DFT results

Formula  Functional  Remark  log10 of the first-order rate coefficient at the high-pressure limit, in s⁻¹, at 200 °C  log10 of the first-order rate coefficient at the high-pressure limit, in s⁻¹, at 300 °C  log10 of the first-order rate coefficient at the high-pressure limit, in s⁻¹, at 400 °C
the gas-phase reaction In(NiPr2)3 → InH(NiPr2)2 + iPrN=CMe2  transition-state theory on r²SCAN-D4//PBE0-D3(BJ)  not checked against measurements  -0.3  2.0  3.7
gas-phase reaction TiCp(OiPr)3 → TiCpH(OiPr)2 + Me2CO  transition-state theory on PBE0-D3(BJ)  not checked against measurements  -9.9  -5.9  -3.1
gas-phase reaction NbHF4 → NbF3 + HF  transition-state theory on PBE0-D3(BJ)  not checked against measurements; the products need a change of spin  -11.4  -7.0  -3.8
the gas-phase reaction Sb(OiPr)3 → Sb(OH)(OiPr)2 + propene  transition-state theory on ωB97M-V//PBE0-D3(BJ)  not checked against measurements  -13.6  -8.9  -5.5